Computed values

Calculations on LiYTi2O6 in R3 (+1% uniaxial strain along [11-20], other dimensions held) with DFT (PBEsol) yield an elastic strain energy of 0.701 meV/atom and a uniaxial stress (tension positive) of 2.542 GPa.
Calculations on CrNa2O4 in #148 (-1% biaxial strain parallel to (0001)) with PET-OMat-S (machine-learned potential) yield an elastic strain energy of 0.383 meV/atom and an average of the two in-plane principal stresses (tension taken as positive) of -0.412 GPa.
With SevenNet-0 (machine-learned potential), we obtain for AlTi3 in #194 (+1.2% biaxial strain parallel to (10-10)) an elastic strain energy of 1.322 meV/atom and an average of the two in-plane principal stresses (tension taken as positive) of 0.968 GPa.
Calculations on Al2As5BGa2 in #160 (under uniaxial strain of -3.6% in the [0001] direction) with SevenNet-0 (machine-learned potential) yield an elastic strain energy of 9.520 meV/atom and a uniaxial stress (tension positive) of -3.923 GPa.
Calculations on Sc2ZrNiCu2Al3 in Amm2 (+1.5% biaxial strain in the (100) plane) with HSE06 hybrid DFT (remark: doubtful) yield an elastic strain energy of 2.399 meV/atom.
Calculations on As5Bi3Te6 in #6 (+1% biaxial strain parallel to (001)) with N12 yield an elastic strain energy of 1.008 meV/atom and an average of the two in-plane principal stresses (tension taken as positive) of 0.592 GPa.
Calculations on AgBiCu2F8 in #82 (under uniaxial strain of -2.4% in the [110] direction) with DFT (PBEsol) yield an elastic strain energy of 2.531 meV/atom and a uniaxial stress (tension positive) of -2.245 GPa.
With PET-OMat-S (machine-learned potential), we obtain for BiCsSSe in #160 (ε_biax = +1.6% in the (0001) plane, all other strains zero) an elastic strain energy of 3.831 meV/atom and an average of the two in-plane principal stresses (tension taken as positive) of 1.129 GPa.